{"compound": "reaction Rh(C2H4)2(acac)* → Rh(C2H4)(acac)* + C2H4* on Rh(111) precovered with 23.5 B per nm²", "system": "1.57 nm² cell, acac: acetylacetonate", "method": "harmonic transition-state theory on rev-vdW-DF2", "remark": "this method missed its lab check on clean surfaces' barriers; the layer has a lower arrangement that the search missed; the surface itself rearranges; the search may have missed a lower arrangement of the layer; may be too fast, as any rise to the separated fragments isn't counted", "log10 of the reactive uptake coefficient per gas-surface collision at T = 300 °C": 0.0}
{"compound": "(110) surface of germanium with every outermost atom terminated by a single hydrogen atom", "system": "etch step (*Ge)(*GeH)2GeBr + HBr(g) → (*Ge)(*GeH)GeBr2 + *GeH2 (HBr breaking the Ge-Ge chain bond), 1.36 nm² slab model", "method": "RPBE//r2SCAN+rVV10", "remark": "not checked against measurements", "energy of adsorption before reaction (negative = favourable) [eV]": -0.02, "ΔE_rxn from isolated reactants to product [eV]": 1.65}
{"compound": "a shorted capacitor of polar (Pca21) Hf0.5Zr0.5O2 (001) between Ti-ended TiN(111) electrodes", "system": "8 cation planes thick, ordered alloy, rock-salt TiN strained to fit the film, abrupt single-domain model, polarization counted from cubic fluorite, with V in place of all the outermost cations and 1/2 O added for each outermost cation at its top interface, polarized toward the top interface, planes counted from the interface that the polarization points away from", "method": "r2SCAN+rVV10", "remark": "not checked against measurements", "mean cation Bader charge q_Bader in cation plane 1 [e]": 2.24, "mean cation Bader charge q_Bader in cation plane 2 [e]": 2.66, "mean cation Bader charge q_Bader in cation plane 3 [e]": 2.67, "mean cation Bader charge q_Bader in cation plane 4 [e]": 2.67, "mean cation Bader charge q_Bader in cation plane 5 [e]": 2.67, "mean cation Bader charge q_Bader in cation plane 6 [e]": 2.66}
{"compound": "monoclinic ZrO2", "space_group": "P21/c", "system": "Cl on O's site next to Ta on Zr's site, charge +1, spin 1/2, on the O site with 3 Zr at a mean 2.09 Å, about C1 symmetry, nucleus: Zr with 7 O at 2.04 to 2.25 Å, 3.34 Å from the atom with the most spin", "method": "DD-PBE0 on HSE06 geometries", "remark": "not checked against measurements", "⁹¹Zr quadrupole coupling constant C_Q [MHz]": -26.9}
{"compound": "isolated Fe atom on Mo(110) with a (2×1) O superstructure (1/2 ML, triply coordinated hollow sites)", "system": "reacted surface configurations included", "method": "RPBE", "remark": "the same calculation in r2SCAN+rVV10 missed its lab check; it reacts with the surface, and a lower structure may well be missing", "binding energy relative to the free atom (positive = bound) [eV]": 2.78}
{"compound": "the transition state for diffusion of F into the Si-terminated C49-TiSi2(021) surface", "system": "axes a < c < b, the most weakly bound atom of an adsorbed layer of 9.8 F atoms/nm² (8 per cell), with the others left on the surface, between its most stable site up to 2.37 Å deep and that 2.37 to 4.73 Å deep", "method": "rev-vdW-DF2", "remark": "the real surface would probably be partly covered by its own adatoms; the saddle leads to a state with a displaced host atom", "magnitude of the largest host-atom displacement from all F in the simulation cell [angstrom]": 2.67, "total host strain energy E_strain from all F atoms in the cell [eV]": 4.57}
{"compound": "V_O + NH complex near the a-HfO2/a-In2O3 interface", "system": "within non-crystalline HfO2, 1.0 Å from interface no. 1", "method": "DFT-HSE06", "remark": "one site in one model; the passivant doesn't stay bonded at the defect; the defect moves or rebonds away from this site; its depth differs with its charge", "net spin polarization N↑ − N↓ in charge state +6 [μ_B]": 0.00}
{"compound": "fluorinated wurtzite ZnO(10-10), with 11.9 F per nm²", "system": "surface Zn atom (bonded to F and 2 O, and to Cl of the adsorbate; 1.0 Å below the adsorbate-free surface's top heavy atom) beside reacted SiCl4 (split into Cl3Si (on O) and Cl (on Zn)), coverage 0.75 per nm²", "method": "HSE06 ΔSCF on r2SCAN+rVV10 geometries", "remark": "its lab check passed, but had no case like this; the surface is metastable, as it has a lower form; its calibration, in a metal, may not carry over; other products may be lower", "E_B(Zn 2p3/2) (adsorbate-free surface E_vac = 0, calibrated to one experimental line) [eV]": 1028.84}
{"compound": "B substituted at the W position in non-crystalline Ru46W28N26", "system": "site-averaged", "method": "PBEsol on r2SCAN geometries", "remark": "not checked against measurements; a learned potential made the glass; only 2 sites gave a value", "E_sub (vs. bulk B and bulk W) [eV]": 1.46}
{"compound": "OH-terminated amorphous HfO2 (6.7 OH nm⁻²)", "system": "band of the O-H stretch of hydrogen-bonded OH bonded to two Hf (the lower in wavenumber of 2 such; one mode per cell) at the reacting site after the step O-H* + MoO2Cl2 → O-MoO2Cl* + HCl, A_cell = 1.2 nm²", "method": "DFT-PBEsol", "remark": "such values missed their lab check in r2SCAN+rVV10; one small patch, and a learned potential made the glass; the product may have lower forms", "harmonic wavenumber [cm⁻¹]": 3298}
{"compound": "gaseous AlCl(OMe)", "system": "name: chloro(methoxo)aluminium", "method": "binary-encounter-Bethe (BEB) theory on G0W0 levels//ωB97X-D3(BJ)", "remark": "not checked against measurements", "ionization rate constant K_iz for Maxwellian electrons at T_e = 2 eV [m³/s]": 3.3e-16, "ionization rate constant K_iz for Maxwellian electrons at T_e = 3 eV [m³/s]": 2.6e-15, "ionization rate constant K_iz for Maxwellian electrons at T_e = 5 eV [m³/s]": 1.6e-14, "ionization rate constant K_iz for Maxwellian electrons at T_e = 10 eV [m³/s]": 8.2e-14}
{"compound": "pre-reaction complex of the gas-phase protonolysis Nb(N(CH3)2)5 + N2H4 → Nb(N(CH3)2)4(NH2NH) + HN(CH3)2", "system": "2S+1 = 1", "method": "PBE0-D3(BJ)//ωB97X-D3(BJ)", "remark": "not checked against measurements", "enthalpy at 298 K with respect to the infinitely separated reactants [kJ mol⁻¹]": -37.0}